First-principles data

r2SCAN+rVV10 predicts that the 8-formula-unit BaZrO₃ perovskite supercell with 1 Al substituted for Zr and 1 F for O (lowest arrangement found, stress-free, space group P4, pseudocubic axes a ≤ b ≤ c) (remark: not checked against measurements; its symmetry isn't settled; includes local shifts around the defects) has an average a-axis polar displacement of zirconium atoms of 0.000 angstrom, an avg. Zr polar shift ∥ b of 0.000 angstrom, a mean Zr polar displacement along the c axis of 0.037 angstrom and an ionic polarization calculated from formal charges of 2.6 μC/cm².